First-principles data

Q: What does HSE give for the (001) Cu<sub>2</sub>ZnSiSe<sub>2</sub>S<sub>2</sub> surface in #5 (outermost layer a half layer of Zn, subsurface Se, from the bulk band edges)?
A: The ionisation energy is 5.74 eV.

Task: estimate the HSE result for the (10-1) TcSbO<sub>2</sub>F<sub>8</sub> surface in #14 (outermost layer 2 F, subsurface F, from the bulk band edges).
Answer: ionisation energy 11.52 eV

Task: estimate the r²SCAN result for the (101) Er(SeO<sub>3</sub>)Cl surface in #62 (outermost layer O (out of SeO), subsurface Se (out of SeO) and Cl, from the bulk band edges) (remark: 4f levels left out).
Answer: ionisation energy 8.00 eV

Q: What does HSE give for the (011) monoclinic wolframite-type CuWO<sub>4</sub> surface (outermost layer O, subsurface Cu, from the bulk band edges)?
A: The ionisation energy is 7.55 eV.

Q: What does HSE give for the (011) Ag<sub>2</sub>NiGaF<sub>7</sub> weberite surface (outermost layer F (out of 3 F), subsurface F, 2 F, AgNi<sub>2</sub>Ga, 2 F, F, 3 F and F, from the bulk band edges)?
A: The ionisation energy is 8.66 eV.

Task: estimate the r²SCAN result for the (10-11) Ba<sub>3</sub>SrIrO<sub>6</sub> surface in #167 (outermost layer Ba, subsurface O, from the bulk band edges).
Answer: ionisation energy 2.91 eV

Task: estimate the r²SCAN+rVV10 result for the (10-1) C<sub>6</sub>H<sub>2</sub>Cl<sub>3</sub>OTl surface in #15 (outermost layer H, subsurface Cl, from the bulk band edges).
Answer: ionisation energy 5.18 eV

Q: What does r²SCAN give for the (11-20) Cs<sub>3</sub>B<sub>6</sub>H<sub>12</sub>Se<sub>4</sub>Br surface in #186 (outermost layer Cs, subsurface 2 H and B<sub>2</sub>H<sub>2</sub>Se, from the bulk band edges)?
A: The ionisation energy is 5.05 eV.

Task: estimate the r²SCAN result for the (312) surface of V4Co5Sb5 in I-4 (ending in Co over V4Co3Sb4, from the bulk band edges).
Answer: ionisation energy 4.79 eV

Task: estimate the r²SCAN+rVV10 result for the (013) surface of Ba4TeSe2S in Imma (ending in half a plane of Ba over Te2SeS, from the bulk band edges).
Answer: ionisation energy 4.05 eV

Task: estimate the HSE result for the (110) PtSnTe surface in #198 (outermost layer a half layer of Sn, subsurface Pt<sub>2</sub>SnTe, from the bulk band edges).
Answer: ionisation energy 4.67 eV

Task: estimate the HSE result for the (010) surface of TlP5 in Pmc21 (ending in Tl over P, from the bulk band edges).
Answer: ionisation energy 4.99 eV

Q: What does HSE give for the (010) Rb<sub>4</sub>P<sub>2</sub>S<sub>6</sub>·6H<sub>2</sub>O surface in #14 (outermost layer RbO, subsurface SH<sub>2</sub>, from the bulk band edges)?
A: The ionisation energy is 5.54 eV.

Task: estimate the r²SCAN result for the (331) ThO<sub>2</sub> surface in #225 (outermost layer O, subsurface Th, from the bulk band edges).
Answer: ionisation energy 5.51 eV

Q: What does HSE give for the (11-20) Ag<sub>2</sub>GaAlO<sub>4</sub> surface in #164 (outermost layer Ag<sub>2</sub>GaAlO<sub>4</sub>, subsurface Ag<sub>2</sub>GaAlO<sub>4</sub>, from the bulk band edges)?
A: The ionisation energy is 6.02 eV.

Task: estimate the HSE result for the (10-4) In<sub>4</sub>Sn<sub>3</sub>O<sub>12</sub> surface in #1 (outermost layer 3 O, subsurface O, from the bulk band edges).
Answer: ionisation energy 8.02 eV